Simulation summary

formula, system, method, remark, ⁷¹Ga quadrupolar coupling constant C_Q [MHz]
amorphous GaZnO_x (Ga/Zn = 5/1), "Ga atom (bonded to 4 O; to 5 O without the defect; 3.66 Å from the defect) at an O vacancy (charge 0; the missing O was bonded to 3 Ga and 1 Zn; nearest metals Ga at 1.4 Å, Ga at 1.8 Å, Zn at 2.6 Å, Ga at 2.8 Å and Ga at 3.5 Å)", LAK on r2SCAN geometries, such values missed their lab check; a learned potential made the glass; includes a lasting rearrangement of the glass, -22.4